Simulation summary

When the ligand substitution [Hf(OH)₂(H₂O)₆]²⁺ + C₇H₆O₃ ⇄ [Hf(C₇H₄O₃)(H₂O)₆]²⁺ + 2 H₂O in aqueous medium (ligand, in any protonation state: salicylate) is calculated with ωB97M-V/SMD//B3LYP-D4 with 12 explicit outer waters (remark: not checked against measurements, and ωB97M-V/SMD's mean absolute error on binding constants is 2.5 log units), the log K_eq at 25 °C is 10.2 and the standard reaction Gibbs energy at 25 °C is -58.0 kJ mol⁻¹.
We ran B2GP-PLYP-D3(BJ)//ωB97X-D3(BJ) on the gas-phase dissociative ionization e⁻ + LaH(iPr)2 → La(iPr)2⁺ + H + 2 e⁻ (remark: not checked against measurements) and found that its thermochemical threshold at 0 K is 7.23 eV.